Simulation summary

| formula | space group | case | method | lattice constant a [Å] | lattice constant b [Å] | lattice constant c [Å] | density [g/cm³] | mean distance to the nearest neighbour [Å] | shortest distance from Rh to its first shell of neighbours [Å] |
|---|---|---|---|---|---|---|---|---|---|
| Rh4SmLaSi4 | Cmmm | biaxially strained by +1% in the (010) plane | PBEsol | 5.816 | 10.07 | 5.816 | 7.926 | 2.555 | 2.399 |